pseudomorphic Si0.5Ge0.5 on Si(001), Si vacancy (charge -2; 3.5 Å into the Si0.5Ge0.5 from the interface; nearest its centre are Si at 1.3 Å, Si at 2.1 Å and Ge at 2.1 Å) in a stack by PBEsol on HSE06 geometries (remark: atoms' shifts narrowly missed their lab check; one small model of the interface) → defect-induced ΔE$_{B}$(Ge 2p) (initial state, one atom 3.6 Å from the defect center, lower of 2 distinct values there) -0.63 eV, initial-state Ge 2p core-level shift (CLS) in binding energy due to the defect for a single atom at 3.6 Å from its centre (higher in value of 2 inequivalent sites there) -0.31 eV, initial-state shift in the 2p binding energy of one silicon atom caused by the defect centered 3.7 Å away -0.26 eV, defect-induced ΔE$_{B}$(Si 2p) (initial state, one atom 3.8 Å from the defect center, lower of 2 distinct values there) -0.46 eV, initial-state Si 2p core-level shift (CLS) in binding energy due to the defect for a single atom at 3.8 Å from its centre (higher in value of 2 inequivalent sites there) -0.36 eV, initial-state shift in the 2p binding energy of one germanium atom caused by the defect centered 3.8 Å away -0.52 eV
GeO$_{2}$/Ge(001), O vacancy (charge 0; 2.6 Å into the amorphous GeO2 from the interface; nearest its centre are Ge at 1.5 Å, Ge at 1.6 Å and O at 2.5 Å) in a stack by PBEsol on HSE06 geometries (remark: atoms' shifts narrowly missed their lab check; one small model of the interface) → initial-state shift in the 2p binding energy of one germanium atom caused by the defect centered 1.5 Å away 0.08 eV, initial-state shift in the 2p binding energy of one germanium atom caused by the defect centered 1.6 Å away 0.03 eV, initial-state shift in the 1s binding energy of one oxygen atom caused by the defect centered 2.5 Å away -0.06 eV, defect-induced ΔE$_{B}$(O 1s) (initial state, one atom 2.6 Å from the defect center, lower of 2 distinct values there) 0.03 eV, initial-state O 1s core-level shift (CLS) in binding energy due to the defect for a single atom at 2.6 Å from its centre (higher in value of 2 inequivalent sites there) 0.28 eV, initial-state shift in the 1s binding energy of one oxygen atom caused by the defect centered 2.8 Å away -0.07 eV